First-principles data

## monoclinic SnTeSe<sub>4</sub> (space group C2/m), electrons as charge carriers
r2SCAN with spin–orbit coupling results
remark: The undoped crystal's own electrons and holes change the coefficient by 10 μV/K or more up to 10¹⁸ per cm³ at 300 K, up to 10¹⁹ at 600 K and up to 10²⁰ at 900 K, and the second set's often at heavier doping and lower temperature too. Those values hang on the gap, and on giving electrons and holes the same relaxation time. r2SCAN usually makes a gap too narrow. HSE06 gives these bands a gap of 0.47 eV
S (600 K, doping 1e+18 cm⁻³): -63 μV K⁻¹
S (600 K, doping 1e+19 cm⁻³): -197 μV K⁻¹
S (600 K, doping 1e+20 cm⁻³): -179 μV K⁻¹
S (600 K, doping 1e+21 cm⁻³): -62 μV K⁻¹